Computed values

According to DFT (r2SCAN), InScCs₂Br₆ (R-3) has a density of 3.933 g/cm³, a mean distance to the nearest neighbour of 2.924 Å, a lattice constant a of 8.289 Å, a lattice constant c of 19.26 Å and a mean distance from the Cs site to its 6 nearest neighbours of 3.834 Å.
According to r2SCAN+rVV10, CoIrRuW (Pmmm) has a volume of 13.2 Å³/atom.
According to DFT (LDA), Cu₃AuMg₂ (R-3m) has a formation energy of -0.25 eV/atom.
According to DFT-PBEsol, Zr₂HfSiO₈ (I-42m) has a bulk modulus of 229 GPa.
At the HSEsol+SOC level, GaCdZr₄ (I422) (+1% uniaxial strain along [110]) shows a volume of 20.9 Å³/atom.
According to MACE-MPA-0 (machine-learned potential), In₂GaZnAu₄Sr₂ (C222) has a lowest optical phonon at the zone centre (negative if imaginary) of 29.57 cm⁻¹.
At the HISS level, ScPtPd2 (P4/mmm) shows a density of states within about 0.2 eV of the Fermi level of 0.404 states/eV per atom, a mean Fermi velocity of 5.870 10⁵ m/s, a shear modulus (Hill average) of 72.49 GPa, a Young's modulus (Hill average) of 190.8 GPa, an elastic constant C11 of 235.0 GPa and an elastic constant C12 of 165.0 GPa.
According to hybrid DFT (HSE06), YSnAs2 (P4/mmm) (remark: doubtful: it includes the strain energy of another functional's geometry) has an energy of mixing from SnAs and YAs in the Fm-3m structure of 98.89 meV/atom.
According to DFT (r2SCAN), AuK₂H₅ (I4mm) has a formation energy of -0.22 eV/atom.
According to DFT (r2SCAN), LaZr3Al8 (P3m1) has a phonon-limited resistivity at 300 K of 45.4 μΩ cm.
According to PET-OMat-S (machine-learned potential), In4AsSb3 (Pmm2) (+2% biaxial strain in the (001) plane, other dimensions held) has an energy relative to the unstrained cell of 7.232 meV/atom and a mean in-plane stress, positive in tension of 1.611 GPa.
According to DFT-PBEsol, TiWTa₂C₄ (Amm2) has a bulk modulus of 293 GPa.
At the MACE-MPA-0 (machine-learned potential) level, CdCa₂O₃ (Immm) (remark: without LO-TO splitting) shows a highest zone-center phonon frequency of 394 cm-1.
According to DFT (r2SCAN), AgFrS (Cmcm) (remark: without LO-TO splitting) has a highest zone-center phonon frequency of 346 cm-1.
At the DFT (r2SCAN) level, Ti3Pt2PdGa2Al (Amm2) shows a formation energy of -0.85 eV/atom.
According to DFT (r2SCAN), KAg2SbSe4 (I-42m) has a formation energy of -0.45 eV/atom.